* InGaZnO4 in a low-density amorphous state at 4.75 g/cm³, O atom (of a hydroxyl; neighbours In at 2.24 Å (which has 6 O), In at 2.25 Å (6 O), In at 2.25 Å (5 O); H at 0.977 Å; 0.98 Å from the defect) at interstitial H (charge +1; as a hydroxyl; nearest metals In at 2.8 Å, In at 2.8 Å, Ga at 2.8 Å, In at 2.9 Å and Ga at 2.9 Å), convolved with a 1 eV broadening function, energies calibrated on the observed peak of ZnO: LAK with a full core hole on r2SCAN geometries (remark: not checked against measurements; a learned potential made the glass) O K-edge absorption cross section at the 1st of 2 peaks 1.05 Mb, σ_abs at O K-edge peak 2 of 2 1.21 Mb